Simulation summary

Co2FePt (space group Pmmm, orthorhombic), (110) slab, 6.3 Å thick film; DFT (r2SCAN); density of states within about 0.2 eV of the Fermi level: 0.930 states/eV per atom; spin polarisation near the Fermi level: -71.26 %; largest spin moment on one atom: 3.121 μB